Computed values

[ωB97M-V//ωB97X-D3(BJ)] gas-phase dissociative ionization e⁻ + CoCp(CO)(PH3) → Co(CO)(PH3)⁺ + Cp + 2 e⁻ (remark: not checked against measurements): thermodynamic threshold (T = 0 K) = 9.12 eV
[transition-state theory on PBEsol with r2SCAN+rVV10's prefactor] single Mo adatom on the Ta(110) surface alloy with 25 at.% Ag in the outermost layer (remark: not checked against measurements; the added element's arrangement is assumed; the prefactor is assumed, and may be tenfold off): per-path rate constant for adatom exchange with a surface atom at 25 °C = 5.5 s⁻¹, per-path rate constant for adatom exchange with a surface atom at 100 °C = 1500 s⁻¹, per-path rate constant for adatom exchange with a surface atom at 250 °C = 870000 s⁻¹, per-path rate constant for adatom exchange with a surface atom at 400 °C = 3e+07 s⁻¹
[harmonic transition-state theory on optB88-vdW//rev-vdW-DF2] AlClI3(a) → AlClI2(a) + I(a) on CoAl(110)-Al/Co (remark: the same calculation in rev-vdW-DF2 missed its lab check on barriers; the saddle is mainly another motion than the bond's breaking): log10 k_f(200 °C) in s⁻¹ = 11.4, log10 k_f(300 °C) in s⁻¹ = 11.5, log10 k_f(400 °C) in s⁻¹ = 11.7
[LAK ΔSCF on r2SCAN geometries] non-crystalline In–Ga–Zn oxide with [In]:[Ga]:[Zn] = 1:4:1, metal atom (of those within 4 Å) whose 1s level changes most at interstitial H (charge +1) (remark: not checked against measurements; a learned potential made the glass; some sites include a lasting rearrangement of the glass): Ga 2p ΔBE spread (1σ over the 7 selected sites that are Ga) = 0.21 eV
[r2SCAN on r2SCAN+rVV10 geometries] freestanding (112)-oriented tetragonal ZrO2 (P42/nmc) thin film with a thickness of 8 cation layers, bare surfaces, 1 × 2 lateral supercell, indices for lattice parameters 3.6, 3.6 and 5.2 Å (remark: not checked against measurements; it may have no barrier to the lower form; only metastable): surface formation energy (mean of both faces) = 1.67 J m-2, ΔE vs. bulk monoclinic (P21/c) = 560.1 meV per cation, magnitude of the vacuum-level step across the film = 0.32 eV
[r2SCAN+rVV10] gaseous nitric acid (HNO3), O atom (bonded to H and N), free molecule: r(O-H) = 0.97 Å, r(O-N) = 1.42 Å
[rev-vdW-DF2] CH3CH(CH3)CH(CH3)CH3 adsorbed on Ru(10-11): change in zero-point vibrational energy (ZPVE) upon adsorption = -0.06 eV, total net Bader charge summed over the adsorbate atoms = 0.01 e, Δφ on adsorption at 0.93 nm² per adsorbate = -0.82 eV, highest harmonic vibrational frequency of the adsorbate = 3037 cm^-1
[HSE06] hydrogen interstitial defect in amorphous In-Ga-Zn oxide of metal composition In:Ga:Zn = 1:2:1, mean over 6 sites with 2 Ga around the hydroxyl's O (remark: a learned potential made the glass; not checked against measurements): lowest one-hop O–O proton transfer barrier, q = +1 = 0.80 eV
[r2SCAN+rVV10] hydroxylated m-HfO2(-111) with 2.3 terminal and 2.3 bridging OH groups per nm², gain peak (mostly the C-N stretch of NH bonded to C and Hf) in the infrared difference spectrum (after less before, reacting groups only, field normal to the surface, 20 cm-1 line width) of the step OH* + aniline → NHPh* + H2O, 1.3 nm² supercell (remark: such values missed their lab check in r2SCAN+rVV10; the product may have lower forms): ω_harm = 1279 cm^-1
[rev-vdW-DF2] low-cristobalite SiO2(101) (single-silanol coverage: 4.9 nm⁻²), band of the Si-O stretch of OH bonded to Si (mixed with the motion of the slab's own bonds; one mode per cell) at the reacting site after the step O-Hf(C5H5)(NMe2)2* → O-HfH(C5H5)(NMe2)* + MeN=CH2 (earlier: HfCp(NMe2)3 binds at O-H and loses NMe2 as HNMe2), 1.6 nm² supercell (remark: not checked against measurements; the product may have lower forms): out-of-plane IR intensity per cell = 39 km/mol
[r2SCAN+rVV10 on rescaled rev-vdW-DF2 geometries] Ti substituting for one Rh atom at a depth of 1.2 Å in Rh(110) (remark: the same calculation in rev-vdW-DF2 missed its lab check on pure metals): energy to replace one rhodium atom with titanium using the elemental solids as reservoirs = -2.85 eV, impurity segregation energy, E(this site) − E(same site type 5.2 Å deep) = -0.20 eV
[transition-state theory on rev-vdW-DF2//r2SCAN+rVV10] amorphous TiO2 with 4.1×10¹⁴ OH/cm², reaction O-H* + SiMe2(NMe2)2 → O-SiMe2(NMe2)* + HNMe2 (SiMe2(NMe2)2 = bis(dimethylamino)dimethylsilane), 1.46 nm² supercell, gas pressure 10 Pa (remark: not checked against measurements; one patch of a glass that a learned potential made): Arrhenius activation energy for desorption of the gaseous product at 250 °C = 0.46 eV, log10[k_des(product) (s⁻¹)] at 250 °C = 11.5
[r2SCAN+rVV10] a shorted capacitor of tetragonal (P4mm) BaTiO3 (001) between SrO-ended SrVO3(001) electrodes, 17 cation planes thick, ending in TiO2, cubic perovskite SrVO3 strained to fit the film, abrupt single-domain model (remark: not checked against measurements): algebraically smaller principal strain of the electrode made commensurate with the film (compression negative) = 3.8 %, highest eigenvalue of the in-plane strain tensor of the electrode matched to the film (tension positive) = 3.8 %
[B2GP-PLYP-D3(BJ)//ωB97X-D3(BJ)] gaseous TiCl(NH3)⁻, triplet, anion of: amminechlorotitanium (remark: the singlet is spin-contaminated, so the true gap is probably about twice this): ΔE_elec(singlet − triplet) = 0.45 eV
[r2SCAN] low-density amorphous InGaZnO4 (4.75 g/cm³), Zn atom (bonded to 4 O; 2.82 Å from the defect) at an O vacancy holding one H (charge +1; as H on metal; the missing O was bonded to 1 Ga and 2 Zn; nearest metals Ga at 1.8 Å, Zn at 2.1 Å, Zn at 2.8 Å, In at 3.1 Å and Ga at 3.7 Å) (remark: such values missed their lab check; a learned potential made the glass): ⁶⁷Zn NMR quadrupolar coupling parameter C_Q = 25.6 MHz, η_Q = 0.64
[detailed balance with unit sticking on rev-vdW-DF2] SiCl4 adsorbed on Mo(110) (remark: this method missed its lab check on binding energies): log10 of the desorption rate constant in s⁻¹ at 200 °C = 9.3, log10 of the desorption rate constant in s⁻¹ at 300 °C = 10.3, log10 of the desorption rate constant in s⁻¹ at 400 °C = 11.0
[ωB97M-V//ωB97X-D3(BJ)] cleavage of free GaHCl⁺ into GaH and Cl with the charge retained on the Cl fragment (remark: not checked against measurements): 0 K dissociation energy = 8.35 eV
[PBEsol + non-self-consistent spin-orbit coupling on rescaled r2SCAN geometries] Ir (space group No. 225), freestanding 0.27-nm-thick (110)-oriented thin film, 2 monolayers, 300 K, transport along [1-10] (remark: not checked against measurements): ballistic-limit G/W = 6.24 G₀/nm, ballistic conductance per unit cross-sectional area = 1.78 ×10¹⁵ S/m², per-area ballistic conductance ratio (G/A)/(G/A)_bulk = 0.919, σ/σ_bulk in the constant relaxation time approximation with τ = τ_bulk = 0.719
[r2SCAN ΔSCF on r2SCAN+rVV10 geometries] zinc-blende ZnS(110), with one H2S for each top Zn, a third of them split into SH and H, Cl atom (in ClMoO2; bonded to Mo) of the adsorbed product of the step S-H* + MoO2Cl2 → S-MoO2Cl* + HCl, coverage 0.82 per nm² (remark: its lab check passed, but had no case like this; the surface is metastable, as it has a lower form; the product may have lower forms): Cl 2p3/2 BE (vs. E_vac of the adsorbate-free surface, one-point calibration to experiment) = 204.17 eV
[RPBE on rescaled rev-vdW-DF2 geometries] inward diffusion of H at the Cu(110) surface, 1.8 H atoms/nm², from its most stable site on the surface to that up to 2.15 Å deep: overall activation barrier E_a (not ZPE-corrected) = 0.84 eV
[rev-vdW-DF2//r2SCAN+rVV10] bare W(110), reaction SiH3(NSi2H6) → SiH2(NSi2H6)* + H* at a full inhibitor layer of (dimethylamino)trimethylsilane (bound by SiMe3(NMe2) → SiC5H14N* + ½ H2; 2.0 per nm²), 1.48 nm² cell (remark: not checked against measurements; the inhibitors move aside, over an unknown barrier): E_TS relative to the separated reactants = -2.43 eV, surface reaction barrier starting from the adsorbed state = 0.01 eV, TS energy on the inhibited surface relative to that on the uninhibited surface, each at its best site = 3.56 eV, ΔE_r for forming the adsorbed products from the non-interacting reactants = -2.76 eV
[ωB97M-V/SMD//B3LYP-D4 with no outer waters] aqueous conversion of [Ag(NO3)(H2O)3] (distorted tetrahedral, singlet, ligand bound by 1 O) to [Ag(NO3)(H2O)] (linear, singlet, ligand bound by 1 O), balanced by liquid water; ligand, in any protonation state: nitrate (remark: not checked against measurements): standard ΔG at 25 °C = -6.1 kJ mol⁻¹
[r2SCAN] Ge (space group No. 227), intrinsic-type stacking fault on the (111) plane, stretched by 3% perpendicular to the plane, with the work term for that constant stress included (remark: not checked against measurements): fault energy per unit area = 62.9 mJ/m²
[PBEsol (partly with r2SCAN force constants) + T-matrix and Boltzmann transport] alpha-Al2O3 (space group No. 167), Sr at the Al position, charge state -1, off-center Sr, free-carrier scattering neglected, defect concentration 1×10²⁰ cm⁻³ (remark: the same calculation in r2SCAN missed its lab check on dopants that give free carriers; the defect's scattering is probably a little low): defect contribution to the mean phonon scattering rate at 2 THz = 1.6 ns⁻¹, defect contribution to the mean phonon scattering rate at 3 THz = 27 ns⁻¹, defect contribution to the mean phonon scattering rate at 4 THz = 160 ns⁻¹, defect contribution to the mean phonon scattering rate at 6 THz = 130 ns⁻¹, defect contribution to the mean phonon scattering rate at 8 THz = 140 ns⁻¹, defect contribution to the mean phonon scattering rate at 12 THz = 210 ns⁻¹